DFT results

h-BN in P63/mmc, B on N's site next to C on N's site, at the measured lattice, charge 0, spin 1/2, about C1 symmetry, nucleus: B with 2 N at 1.43 to 1.45 Å and 1 C at 1.54 Å, 2.56 Å from the atom with the most spin by HSE (remark: in a test radical the isotropic part was over 25% off the all-electron value) → a_iso(¹¹B) 11.7 MHz, ¹¹B anisotropic hyperfine constant b (A∥ = a + 2b) 2.02 MHz